DFT results

The vacancy-Hf pair (v_Zr–Hf_Zr) in monoclinic zirconium dioxide was studied in HSE06 hybrid DFT (remark: the host may rearrange around Hf_Zr–v_Zr(0); Hf_Zr–v_Zr can rearrange into a lower defect; the host may rearrange around v_Zr(0); v_Zr can rearrange into a lower defect), where its complex binding energy (positive if bound) for Fermi level at the host's own trapped hole's level equals 0.01 eV and its complex binding energy (positive if bound) for neutral pair from neutral constituents equals 0.01 eV.